Calculated properties

- CH2C(ads) → CH2(ads) + C(ads) on W(110): r²SCAN+rVV10//rev-vdW-DF2 (remark: not checked against measurements) ΔrE for separately adsorbed species -0.46 eV
- electron attachment to an isolated MgF(OH) molecule with dissociation into neutral MgF and the OH⁻ anion: r²SCAN-D4//ωB97X-D3(BJ) (remark: not checked against measurements) 0 K thermochemical limit for the reaction 2.82 eV
- ferroelectric LN, gallium dopant on a niobium site (GaNb): r2SCAN meta-GGA unpaired-spin count for q = +4 0.0, unpaired-spin count for q = +3 1, unpaired-spin count for q = +2 0.0, unpaired-spin count for q = -2 0.0, Ga local moment for q = +3 (PAW sphere) 0.00 μ_B
- reaction Ru(C2H5)Cp(CO)2(g) + 16/3 O3(g) → Ru(s) + 9 CO2(g) + 5 H2(g): RPBE//rev-vdW-DF2 (remark: this method missed its lab check, putting depositions too far uphill) ΔE_rxn (electronic) -39.60 eV, Gibbs reaction energy at 200 °C, all gases at 1 bar each -44.66 eV, Gibbs reaction energy at 300 °C, all gases at 1 bar each -45.58 eV, Gibbs reaction energy at 400 °C, all gases at 1 bar each -46.50 eV
- monolayer puckered SnSe (free-standing) containing Zn_Sn: HSE06 hybrid DFT (remark: the defect holds the carrier little better than the perfect sheet does; such values missed their lab check) E(0/−2) - E_VBM 1.63 eV, E_CBM - E(0/−2) -0.03 eV, charge-state transition energy E(0/-2) on the absolute vacuum scale -3.14 eV
- amorphous WO3 with 4.1 OH per nm² (a model of tungsten's native oxide), reaction [C2H3O2]* + Ru(EtCp)2 → EtCp* + [C2H3O2]Ru(EtCp) (Ru(EtCp)2 = bis(ethylcyclopentadienyl)ruthenium) at a full inhibitor layer of acetic acid (bound by AcOH + OH* → C2H3O2* + H2O; 3.4 per nm²), 1.46 nm² cell, gas at 10 Pa: transition-state theory on HSE06-D3(BJ)//r²SCAN+rVV10 (remark: not checked against measurements; from a constrained structure, not a true saddle; its electronic state is in doubt; one patch of a glass that a learned potential made; with estimated vibrations) log₁₀ of the net reaction rate per surface site (s⁻¹) at 150 °C, side reactions ignored -35.0, log₁₀ of the net reaction rate per surface site (s⁻¹) at 250 °C, side reactions ignored -27.7, log₁₀ of the net reaction rate per surface site (s⁻¹) at 350 °C, side reactions ignored -22.9
- solid ZnF2 (P42/mnm), etch reaction ZnF2(s) + pyridine(g) → ZnF2(py)(g) (py = pyridine): ωB97M-V//r²SCAN+rVV10 (remark: only r2SCAN+rVV10 has a lab check's verdict) total reaction energy per atom removed 1.58 eV
- clean Si(100)-p(2×2) buckled-dimer surface after addition of 5.1 HF per nm², recoil ejection of H from the surface, kick along the outward normal to the H atom, which has 1 H-Si bond to the surface and is outermost, 1.18 nm² cell at 0 K, one trajectory after a recoil of 3.707 eV: r²SCAN molecular dynamics site-projected magnetic moment of the H (atomic spheres) at 2.14 fs 0.00 μ_B, site-projected magnetic moment of the H (atomic spheres) at 4.98 fs 0.00 μ_B, site-projected magnetic moment of the H (atomic spheres) at 9.32 fs 0.33 μ_B, site-projected magnetic moment of the H (atomic spheres) at 15.59 fs 0.36 μ_B
- one fluorine atom incorporated on the silicon sublattice of TiSi at 3.4 Å below the Si/Ti-terminated (210) face, axes b < c < a: rev-vdW-DF2 vertical position of F above the clean surface's outermost atoms -3.11 Å, shift of F from its lattice site 0.78 Å, shortest d(F–Ti) 1.98 Å, F Bader charge -0.85 e, largest host-lattice atomic displacement u_max 0.23 Å
- F-43m GaAs containing 6.9×10²⁰ cm⁻³ of Cd_Ga defects (3.12% of Ga sites), periodic array of neutral dopants, at the undoped r2SCAN lattice: r2SCAN meta-GGA (remark: the same calculation in HSE06 missed its lab check) SOC-induced change in optical effective mass (undoped host, rigid bands, same hole concentration) 23 %
- Cl-passivated Si(001)-(2×1) with +1.5% biaxial in-plane strain, reaction Ge (second layer) + Si (top layer) → Ge (top layer) + Si (second layer) (direct exchange between the top two layers; the two bonded atoms swap places directly, with no adatom or vacancy to help), 2.44 nm² cell: r²SCAN+rVV10 (remark: not checked against measurements) activation energy Ea 3.52 eV, barrier for the reverse reaction 3.17 eV
- amorphous InGaZnO4, O atom (bonded to 2 In and 1 Zn; 2.92 Å from the defect) at an O vacancy holding one H (charge +1; as H on metal; the missing O was bonded to 1 Ga and 3 Zn; nearest metals Zn at 1.8 Å, Zn at 1.9 Å, Zn at 2.6 Å, Ga at 3.0 Å and In at 3.4 Å): LAK on r²SCAN geometries (remark: such values missed their lab check; a learned potential made the glass) electric quadrupole coupling constant C_Q of the O-17 nucleus 5.49 MHz
- rhodium adatoms on the (211) face of rhodium, 1.07 nm² cell: rev-vdW-DF2 (remark: lies above a mixture of thinner and denser layers in rev-vdW-DF2) surface work function at 3.7 adsorbates/nm² 5.07 eV, Bader net charge per adsorbed species (mean) at 3.7/nm² -0.04 e, surface work function at 7.5 adsorbates/nm² 5.08 eV, Bader net charge per adsorbed species (mean) at 7.5/nm² -0.04 e, surface work function at 9.4 adsorbates/nm² 5.08 eV, Bader net charge per adsorbed species (mean) at 9.4/nm² -0.03 e
- the gas-phase reaction V(OEt)4 → V(OH)(OEt)3 + C2H4: transition-state theory on PBE0-D3(BJ) (remark: not checked against measurements) log10 k∞ (s⁻¹) at 200 °C -14.7, log10 k∞ (s⁻¹) at 300 °C -9.8, log10 k∞ (s⁻¹) at 400 °C -6.3
- lanthanum monobismuthide (Fm-3m), r2SCAN structure: LAK (remark: without dispersion, so weakly bound layers or chains may lie too far apart; its Fermi surface is small, so slight doping could change this greatly) average carrier speed at the Fermi level 5.04 ×10⁵ m/s
- O at the Σ5 (001) twist grain boundary in bcc Mo, interstitial, 1.01 solute atoms per nm²: LAK + Landauer transport (remark: the same calculation in r2SCAN missed its lab check on pure metals' clean boundaries; may not be converged) solute-induced increase in specific grain boundary resistance 0.080 fΩ m², resistance–area product (RA) 1.27 fΩ m², 1 − T̄ (T̄ = mean electron transmission probability) 60.2 %, Landauer conductance divided by cross-sectional area 0.4754 ×10¹⁵ S/m²
- tetragonal (P4mm) PbZr0.5Ti0.5O3(001) sandwiched between NiO2-terminated LaNiO3(001) electrodes under short-circuit conditions, 17 cation planes thick, ending in PbO, ordered alloy, cubic perovskite LaNiO3 strained to fit the film, abrupt single-domain model: PBEsol on r²SCAN+rVV10 geometries (remark: the same calculation in HSE06 missed its lab check; the electrode is strained by up to 5.1%; sensitive to spin; carriers spilled into the film in r2SCAN+rVV10, so barriers and fields reflect a pinned band edge, not the interface) electron SBH at the interface on the tail side of the polarization vector 2.61 eV, n-type SBH (polarization into the interface) 1.52 eV, p-type SBH (polarization away from the interface) -0.19 eV, Φp (P pointing toward the interface) 0.89 eV
- the gas-phase dissociative ionization e⁻ + Rh(SiH3)(CO) → Rh(SiH3) + CO⁺ + 2 e⁻: B2GP-PLYP-D3(BJ)//ωB97X-D3(BJ) (remark: not checked against measurements) 0 K thermochemical limit for the reaction 16.60 eV
- gaseous Ge(OH)3, name: trihydroxogermanium: ωB97M-V//ωB97X-D3(BJ) O 2p character of the added electron's orbital in the geometry-optimised anion 35 %, Ge 4s character of the added electron's orbital in the geometry-optimised anion 29 %, Ge 4p character of the added electron's orbital in the geometry-optimised anion 27 %, H 1s character of the added electron's orbital in the geometry-optimised anion 5 %, RMS orbital radius of the additional electron in the relaxed negative ion 1.8 Å
- F-43m InAs containing 2.8×10²⁰ cm⁻³ of Sn_In defects (1.56% of In sites), periodic array of neutral dopants, at the undoped r2SCAN+rVV10 lattice, no spin-orbit coupling: TASK on r²SCAN geometries (remark: the same calculation in HSE06 missed its lab check) theoretical doping-induced band gap change between the host-like band edges -0.048 eV
- bare CoSi2(111) slab whose topmost trilayer is Si–Co–Si, O atom (bonded to H and C, and to Si of the surface) of intact adsorbed MeOH, coverage 0.91 per nm²: r²SCAN ΔSCF on r²SCAN+rVV10 geometries (remark: its lab check passed, but had no case like this) Fermi-referenced O 1s XPS binding energy calibrated to a single measured peak 534.23 eV
- perovskite SrTiO3 with 4 Ba for Sr in 8 formula units, one quasi-random cell, (001) film at -2% biaxial strain, space group P42mc, pseudocubic axes a ≤ b, single domain at 0 K and fixed strain: r²SCAN+rVV10 with PBEsol's Born charges and ε∞ (remark: this method missed its lab check; for one orientation of the dopants; the cell is polar, so this may be a frozen ferroelectric's response; r2SCAN+rVV10 missed a lab check of how strain shifts anatase's soft mode; omits the quantum motion that keeps real SrTiO3 non-polar) out-of-plane induced polarization at 1 MV/cm (softer sense) 2.53 μC/cm2, ESD (1 MV/cm, field normal to film, softer sense) 1.30 J/cm³
- orthorhombic antimony(III) selenide, boron dopant on an antimony site (BSb), on the 4c site with 6 Se neighbours at a mean 2.95 Å: r²SCAN+rVV10 with HSE06 band edges (remark: a further charge may be stable; a charge may not be stable) maximum stable charge state 0.00 e
- CH2CHCHCH2 on the Al-terminated (001) surface of θ-phase CuAl2: r²SCAN+rVV10//rev-vdW-DF2 (remark: the same calculation in rev-vdW-DF2 missed its lab check) E_ads (negative if bound) -1.95 eV, formation energy w.r.t. CH4(g) + H2(g) 3.39 eV
- tetragonal polymorph of ZrO2 (P42/nmc) with 12.5% of its cation sites taken by Gd and 12.5% by Nb, stress-free, one quasi-random Zr24Gd4Nb4O64 cell: r2SCAN meta-GGA (remark: not checked against measurements) mean electronic dielectric constant 5.07
- Si–O bond cleavage in Si(OSiH3)(OH)F-OSiH3 (a cluster model of SiO2) by HF in aqueous solution, 3 further explicit waters, etchant at 1 mol/L, associative path: PBE0-D3(BJ)/SMD//B3LYP-D4 (remark: this method missed its lab check; the change with temperature is unreliable) per-bond log10 TST rate (rate in s⁻¹) for 1 M etchant at T = 80 °C 4.1
- sapphire (aluminium oxide), antimony dopant on an aluminum site (SbAl), charge +1, spin 1/2, about C3 symmetry, nucleus: Al with 6 O at 1.83 to 2.00 Å, 3.47 Å from the atom with the most spin, mean of 3 alike: HSE06 hybrid DFT (remark: this charge is never the stable one; the isotropic part lacks core polarization) smallest-magnitude principal component of A(²⁷Al) -1.03 MHz, ²⁷Al principal hyperfine constant Aii (middle in magnitude) -2.32 MHz, aluminum-27 A-tensor principal value with the largest magnitude -2.74 MHz
- bare TiN(100), reaction MoCl5 → MoCl4* + Cl* at a full inhibitor layer of butylamine (bound by BuNH2 → C4H10N* + ½ H2; 5.6 per nm²), 1.78 nm² cell: r²SCAN+rVV10 (remark: not checked against measurements; a product has no bond to the surface, and might desorb) ΔEr for forming the adsorbed products from the non-interacting reactants -1.97 eV
- Co(CH2CHCH2)/CoSi(100) adsorption system (Co/Si-terminated, precovered with 15.4 Si atoms nm⁻²), 1.17 nm² cell: rev-vdW-DF2 (remark: this method missed its lab check on clean surfaces; the surface itself rearranges; the layer rearranges into a higher form than its reference, and a lower one may exist) reaction energy of formation from solid cobalt, gaseous CH4 and gaseous H2 1.53 eV, adsorption energy penalty vs. the clean surface (positive = weaker binding) -0.84 eV
- surface reaction OH(ads) → H(ads) + O(ads) on hexagonal MoSi2(10-11) with Si termination: optB88-vdW//rev-vdW-DF2 (remark: not checked against measurements) ΔrE for separately adsorbed species -0.32 eV
- monoclinic P21/c Hf0.5Zr0.5O2 with 12.5% cation-site Nd doping and 3.12% of O sites vacant for charge compensation, stress-free, one quasi-random Hf14Zr14Nd4O62 cell: r²SCAN+rVV10 average dynamical charge of Nd, Born (transverse) 4.12 e, average dynamical charge of Hf, Born (transverse) 5.13 e, average dynamical charge of Zr, Born (transverse) 5.19 e, average dynamical charge of O, Born (transverse) -2.60 e
- B-doped wurtzite GaN with B on 16.7% of cation sites, (0001) film at -1% biaxial strain, one quasi-random Ga40B8N48 cell: DFT (PBEsol) (remark: not checked against measurements; functionals disagree widely) electromechanical coupling coefficient k_t² 0.0 %